Within r²SCAN+rVV10, orthorhombic Sc3SbTe2 (Immm, #71) is found to have an incompressibility of 69 GPa.
Within r2SCAN meta-GGA, Ti6HgB8C (R3m) is found to have an incompressibility of 215 GPa.
cubic InNb6Si (Pm-3, #200) was studied in r2SCAN meta-GGA, where its incompressibility equals 173 GPa.
Ti2GeO6 (P42/mnm) was studied in r²SCAN+U, where its incompressibility equals 238 GPa.
triclinic V6Ni4Bi2Ag3NaO24 (P-1, #2) was studied in r²SCAN+U, where its incompressibility equals 99 GPa.
Within r2SCAN meta-GGA, monoclinic niobium oxide phosphate (Cc, #9) is found to have an incompressibility of 67 GPa.
Within r2SCAN meta-GGA, tetragonal Bi2PbBa4 (I-42d, #122) is found to have an incompressibility of 25 GPa.
monoclinic BiAsO3 (P2_1/c, #14) was studied in r²SCAN+D4, where its incompressibility equals 35 GPa.